Crystal & Space group & Case & Theory & Remark & Result \\
\hline
reaction TaCp(NH)* + H* → Ta(NH)* + CpH* on N-terminated ε-TaN(10-11) & - & - & optB88-vdW//rev-vdW-DF2 & this method puts whole depositions too far uphill & reaction energy (each species adsorbed separately) 1.40 eV \\
Al$_2$Au & Fm$\bar{3}$m, #225 & He at a vacancy trap on the Al sublattice & r2SCAN meta-GGA & not checked against measurements; a site further from the vacancy may bind it more & log10 of the vacancies per host atom needed to trap half of the He (100 °C) -1.7; log10 of the vacancies per host atom needed to trap half of the He (400 °C) -1.5; log10 of the vacancies per host atom needed to trap half of the He (800 °C) -1.4 \\
aminated monoclinic HfO2(001), with 3.8 bridging NH2 and 3.8 bridging OH per nm² & - & O atom (bonded to 2 O) of intact adsorbed O3, coverage 0.95 per nm² & HSE06 ΔSCF on r2SCAN+rVV10 geometries & not checked against measurements; the surface is metastable, as it has a lower form; at best metastable, as a reacted form is lower; a bond of the surface opens; less sure, as electrons probably drifted into a level that the hole pulls down & core-level O 1s binding-energy shift (relative to O bonded to 2 O in gaseous O3) -8.68 eV \\
alpha-Al$_2$O$_3$ & - & Mg$_{Al}$ defect, net magnetization 2 μB (q = +1), 1 μB (q = 0) & HISS & - & mass-weighted displacement ΔQ between the charge states (+1/0) 1.97 amu^½ Å; largest displacement of an atom between the charge states (+1/0) 0.23 Å \\
reaction Co(acac)3(g) + 1/2 Si2H6(g) → CoSi(s) + 9/2 C2H4(g) + 6 CO(g) + 3 H2(g) & - & acac: acetylacetonate & rev-vdW-DF2 & this method missed its lab check, putting depositions too far uphill & electronic reaction energy 9.69 eV; reaction free energy with each gas at 1 bar (200 °C) -0.19 eV; reaction free energy with each gas at 1 bar (300 °C) -2.00 eV; reaction free energy with each gas at 1 bar (400 °C) -3.79 eV \\
the reaction H2O2* → OOH* + H* on Rh(111) precovered with 2.5 Me-amd per nm² & - & 1.57 nm² cell, Me-amd: N,N'-dimethylacetamidinate & harmonic transition-state theory on r2SCAN+rVV10//rev-vdW-DF2 & the same calculation in rev-vdW-DF2 missed its lab check on clean surfaces' barriers; any barrier to entering the layer is left out; the slab's lower magnetic state isn't used; may be too fast, as any rise to the separated fragments isn't counted; a reactant or product has no intact minimum & log10 of the reaction probability per collision from the gas (300 °C, if the layer doesn't block it) 0.0 \\
NH$_2$O⁻ attack on Si(OSiH$_3$)(SiH$_3$)$_2$–H (molecular model of native silicon oxide) in water with rupture of the Si–H bond & - & 3 extra explicit H2O, [etchant] = 1 M, associative pathway & ωB97M-V/SMD//B3LYP-D4 & this method missed its lab check & Gibbs energy of the first transition state relative to the separated reactants (Si-O forms and H transfer, 25 °C) 11.5 kJ/mol; Gibbs energy of the intermediate relative to the separated reactants (adduct, 25 °C) -26.6 kJ/mol; Gibbs energy of the second transition state relative to the separated reactants (Si-H breaks and H transfer, 25 °C) 46.3 kJ/mol; Gibbs energy of the product complex relative to the separated reactants (25 °C) -82.5 kJ/mol \\
aqueous Sc-O scission with H$_2$O$_2$ as the etching species (no O-O cleavage, ScCl$_2$(H$_2$O)-OSc(OH)$_2$(H$_2$O) cluster for Sc$_2$O$_3$) & - & 3 additional explicit water molecules, 1 M etchant, pathway in which the metal first binds the incoming group & r2SCAN-D4/SMD//B3LYP-D4 & this method missed its lab check; includes the metal's uptake of water; the metal may hold too few waters; forms with a further bridge, which can be much lower, were left out & Gibbs energy of the reactant complex relative to the separated reactants (25 °C) -79.1 kJ/mol; Gibbs energy of the first intermediate relative to the separated reactants (with the bond whole and a new group other than water on the metal, 25 °C) -101.3 kJ/mol; Gibbs energy of the second intermediate relative to the separated reactants (with the bond whole and a new group other than water on the metal, 25 °C) -116.4 kJ/mol; Gibbs energy of the third transition state relative to the separated reactants (Sc-O forms, Sc-O breaks and H transfer, 25 °C) -72.8 kJ/mol; Gibbs energy of the product complex relative to the separated reactants (25 °C) -99.3 kJ/mol \\
diamond (C) & - & N$_{C}$–N$_{C}$ center, charge +1, spin 1/2, about D3d symmetry, nucleus: C with 4 C at 1.53 to 1.54 Å, 2.92 Å from the atom with the most spin, mean of 6 alike & DD-PBE0 on HSE06 geometries & - & isotropic ¹³C hyperfine coupling a 0.55 MHz; axial ¹³C hyperfine coupling b (A∥ = a + 2b) 0.49 MHz; net spin on the atom (in its Voronoi cell) 0.000 electrons \\
Zn at the coherently matched interface of an h-BN bilayer with Cu(111) & - & solute at the most open of the Cu sites, 0.66 nm² of interface per solute, matching 1:1 surface unit cells, rotated 0°, BN at 0.7% and 0.7% strain & r2SCAN+rVV10 & not checked against measurements; an idealized interface, with no sites tried inside the BN & segregation energy from a substitutional site in bulk Cu (negative if bound) -0.19 eV \\
clean AlSb(110) & - & neutral In atom on Al's site, 1.61 nm² cell & RPBE//r2SCAN+rVV10 & r2SCAN+rVV10 missed its lab check & segregation energy from the sixth atomic layer to the top atomic layer (negative if favourable) -0.38 eV; segregation energy from the sixth atomic layer to the second atomic layer (negative if favourable) -0.08 eV; segregation energy from the sixth atomic layer to the third atomic layer (negative if favourable) -0.01 eV; segregation energy from the sixth atomic layer to the fourth atomic layer (negative if favourable) -0.01 eV \\
GaAlAs$_2$ in the P-4m2 structure with 3.12% substitution of Al by Be (3.4×10²⁰ cm⁻³) & - & periodically doped ordered alloy, neutral impurities, r2SCAN cell parameters from before doping, excluding SOC & LAK on r2SCAN geometries & not checked against measurements & number of free holes per dopant 1 \\
amorphous GeSe & - & one H2O molecule, at one cell's bottleneck, centred 2.62 Å from the nearest atom of the undisturbed glass, closest contact H to Se 2.33 Å, at the transition state & r2SCAN+rVV10 & a learned potential made the glass & harmonic wavenumber of the guest with the glass held still (highest mode) 3710 cm-1; harmonic wavenumber of the guest with the glass held still (2nd highest mode) 3550 cm-1; harmonic wavenumber of the guest with the glass held still (3rd highest mode) 1590 cm-1; harmonic wavenumber of the guest with the glass held still (4th highest mode) 410 cm-1; harmonic wavenumber of the guest with the glass held still (5th highest mode) 360 cm-1; harmonic wavenumber of the guest with the glass held still (6th highest mode) 280 cm-1 \\
an adatom of Ni on the S face on free-standing monolayer MoSSe (Janus 2H) & - & - & dielectric-dependent range-separated hybrid r2SCAN & - & most stable charge with Fermi level in mid gap 0.00 e; highest stable charge 1 e; lowest stable charge 0.00 e \\
Ru(0001) with no preadsorbed species & - & band of the antisymmetric N-C stretch of CH3 bonded to N (mixed with the rock of CH3 bonded to N; the lower in wavenumber of 2 such; one mode per cell) at the reacting site after the step Hf(NMe2)4 → Hf(NMe2)3* + NMe2*, computational cell 1.0 nm² in area & rev-vdW-DF2 & the product may have lower forms & mean length of the stretching bonds 1.470 Å \\
amorphous-phase In$_2$O$_3$ & - & O atom (bonded to 4 In; 3.59 Å from the defect) at an O vacancy holding two H (charge +2; as one H on metal and a hydroxyl; the missing O was bonded to 4 In; nearest metals In at 2.0 Å, In at 2.3 Å, In at 2.4 Å, In at 2.9 Å and In at 4.0 Å) & HSE06 on r2SCAN geometries & such values missed their lab check; a learned potential made the glass & quadrupole coupling C_Q of ¹⁷O 2.36 MHz \\
reaction Mo((CH3)3CN)2(N(CH3)2)2* → Mo(CH3C(CH2)(CH3)N)((CH3)3CN)(N(CH3)2)2* + H* on Si-terminated tetragonal MoSi2(112) precovered with 3.6 I per nm² & - & slab area 1.65 × 10⁻¹⁴ cm² per cell & r2SCAN+rVV10//rev-vdW-DF2 & the same calculation in rev-vdW-DF2 missed its lab check on clean surfaces' barriers; the barrier may be too high, as the path starts above the reactants' lowest state; it binds differently on the clean surface & energy of the transition state less that on the clean surface, both relative to the gas 0.56 eV \\
ZrB$_2$ & P6/mmm, #191 & vacancy-mediated Os diffusion, substitutional on the Zr site, paired with V_Zr & RPBE on r2SCAN geometries & not checked against measurements; may not be converged with the cell's size & solute-vacancy binding energy (positive if they attract) 0.83 eV \\
reaction Ir(hfac)(CO)2(g) + 5/2 H2(g) + 5 O2(g) → Ir(s) + 7 CO2(g) + 6 HF(g) & - & hfac: hexafluoroacetylacetonate & ωB97M(2) with measured sublimation enthalpies & the same calculation in ωB97M-V missed its lab check & reaction enthalpy at 298 K -24.96 eV \\
atomic H adsorbed on Si-terminated IrSi(011) (axes b < a < c) precovered with 10.2 P per nm² & - & 1.57 nm² cell & RPBE//rev-vdW-DF2 & the same calculation in rev-vdW-DF2 missed its lab check on clean surfaces; the surface itself rearranges & formation energy (against H2(g)) 0.00 eV; change in adsorption energy from the clean surface (positive if weaker) 0.23 eV \\
NbB$_2$ & P6/mmm, #191 & Ge$_{Nb}$ defect & r2SCAN meta-GGA & not checked against measurements; the ideal crystal is unstable in this method & solution energy (against bulk Ge and bulk Nb) 5.52 eV \\
polar o-phase (Pca21) Hf$_{0.5}$Zr$_{0.5}$O$_2$ (100) film with 6 layers of metal ions and vacuum on both sides & - & P along c, Hf/Zr alternating planes, 1×2, bare, 1×Ca_Hf and 1×V_O per 51 Å² cell, dopants in the top cation layer at the undoped film's lower-vacuum-level face & one-shot HSE06 on r2SCAN+rVV10 orbitals and geometries & not checked against measurements & solution energy (taking up rock-salt CaO and giving off monoclinic HfO2) -0.162 eV per Ca \\
missing N atom near the interface of a SiO$_2$ film on GaN(1$\bar{1}$00) & - & d = 3.3 Å from interface 1 into GaN, NN: 4 Ga & HSE06 hybrid DFT & one site in one model; this method missed its lab check & effective correlation energy U (charge +2) -0.08 eV; effective correlation energy U (charge +1) 2.49 eV; effective correlation energy U (charge 0) 0.03 eV \\
RhSi & Pnma, #62 & Cd impurity, chemical-potential range limited by precipitation of the pure elements or by vacancies forming spontaneously, without other compounds as competing phases & r2SCAN meta-GGA & not checked against measurements & equilibrium activation energy of diffusion as an interstitial, from its most stable site (Rh-rich) 4.75 eV; equilibrium activation energy of diffusion as an interstitial, from its most stable site (Si-rich) 4.59 eV \\
hydroxylated monoclinic ZrO$_2$(001) surface (7.5 bridging OH/nm²) & - & surface O atom (bonded to 2 Zr, and to Hf of the adsorbate; 0.7 Å below the adsorbate-free surface's top heavy atom; one of 2 alike) beside the adsorbed product of the step O-H* + Hf(NMe2)4 → O-Hf(NMe2)3* + HNMe2, coverage = 0.93/nm2 & PBEsol ΔSCF on r2SCAN+rVV10 geometries & its lab check passed, but had no case like this; the product may have lower forms & core-level O 1s binding energy (from the vacuum level of the adsorbate-free surface, calibrated to one measured line) 534.75 eV; core-level O 1s binding-energy shift (relative to the substrate's own line) -0.39 eV \\
hydroxylated wurtzite ZnO(10$\bar{1}$0) with 3.0 on-top OH, 3.0 μ-OH and 3.0 H$_2$O per square nanometre & - & Cl atom (in Cl3Si; bonded to Si; one of 3 alike) of the adsorbed product of the step O-H* + SiCl4 → O-SiCl3* + HCl, coverage = 0.75/nm2 & r2SCAN on r2SCAN+rVV10 geometries & the product may have lower forms & Bader charge of Cl (ground state) -0.75 e; Bader charge of Cl (with the core hole, counting its charge) 0.01 e; adsorbate's gain of Bader electrons with the core hole (which overstates the charge transfer) 0.13; range of the initial-state Cl 2p3/2 shifts over the like atoms (highest less lowest) 0.13 eV \\
gaseous SiI(OMe) & - & name: iodo(methoxo)silicon & binary-encounter-Bethe (BEB) theory on G0W0 levels//ωB97X-D3(BJ) & not checked against measurements & total electron-impact ionization cross section at 10 eV 0.248 Å²; total electron-impact ionization cross section at 12 eV 1.53 Å²; total electron-impact ionization cross section at 15 eV 3.67 Å²; total electron-impact ionization cross section at 20 eV 6.83 Å²; total electron-impact ionization cross section at 30 eV 10.9 Å²; total electron-impact ionization cross section at 50 eV 13.5 Å² \\
a-In–Ga–Zn–O with cation ratio In:Ga:Zn = 3:1:1 & - & O atom (bonded to 3 In; 1.97 Å from the defect) at interstitial H (charge -1; as a hydroxyl; nearest metals Ga at 2.4 Å, Ga at 2.4 Å, In at 3.0 Å, In at 3.0 Å and Zn at 3.3 Å) & r2SCAN meta-GGA & such values missed their lab check; a learned potential made the glass; metals trap two of the electrons, and in HSE06 such forms are almost never as stable as charge +1; includes a lasting rearrangement of the glass & quadrupole coupling C_Q of ¹⁷O 4.17 MHz; field-gradient asymmetry η 0.40 \\
wurtzite Al$_{0.67}$Sc$_{0.33}$N in which Hf replaces 8.33% of the cations and C replaces 8.33% of the anions & - & zero stress, single Al$_{28}$Sc$_{16}$Hf$_4$C$_4$N$_{44}$ SQS, monodomain state & HSE06 hybrid DFT & the same calculation in r2SCAN+rVV10 missed its lab check & piezoelectric constant d33 34.7 pm/V; piezoelectric constant d31 -11.9 pm/V; piezoelectric constant d15 -1.5 pm/V; piezoelectric constant d33,f of a clamped film (along c) 17.05 pm/V \\
bare (100)-oriented copper surface & - & Si atom (in Cl5Si2; bonded to 3 Cl and Si) of reacted Si2Cl6 (split into Cl5Si2 (on Cu) and Cl (on Cu)), coverage = 0.99/nm2 & r2SCAN ΔSCF on r2SCAN+rVV10 geometries & its lab check passed, but had no case like this; other products may be lower & core-level Si 2p3/2 binding energy (from the Fermi level, calibrated to one measured line) 102.26 eV \\
α-Ga$_2$O$_3$ & - & F$_{i}$ defect, charge state -1, free-carrier scattering neglected, directionally averaged & PBEsol (partly with r2SCAN force constants) + T-matrix and Boltzmann transport & the same calculation in r2SCAN missed its lab check on dopants that give free carriers; the defect's scattering is probably a little low & lattice thermal conductivity at 300 K (1e17 defects/cm³) 15.3 W/(m K); lattice thermal conductivity at 300 K (1e18 defects/cm³) 15.2 W/(m K); lattice thermal conductivity at 300 K (1e19 defects/cm³) 15.1 W/(m K); lattice thermal conductivity at 300 K (1e20 defects/cm³) 14.2 W/(m K); lattice thermal conductivity at 300 K (1e21 defects/cm³) 10.2 W/(m K) \\
Cl at the coincidence interface of Cu(111) with N-terminated wurtzite AlN(000-1) & - & one solute atom per 0.72 nm², matched at 13:9 surface cells, rotated by 13.9°, AlN strained by -2.2% and -2.2% & GGA-PBEsol & not checked against measurements; an idealized interface, with no sites tried inside the AlN; the cell's two interfaces act on each other across the thin layer; it's nearly two separate defects in one place; may depend strongly on the coverage & segregation energy from a substitutional site in bulk Cu (negative if bound) (most stable site) -1.59 eV \\